Calculations on RbMgRhCl6 in P312 with r²SCAN (remark: doubtful) yield a hole mass (harmonic mean over directions) of 4.944 m_e. With HISS, we obtain for a nanosheet of MgV2O2F8 in C2/m (2-layer) a calculated band gap of 6.43 eV. Calculations on the (010) surface of Ba2BiSbO6 in C2/m (9.0 Å film) with BEEF-vdW yield an electron affinity of 4.15 eV. Calculations on Co3SiGe2 in P-3m1 with r²SCAN yield a net moment of 0.46 μB per atom.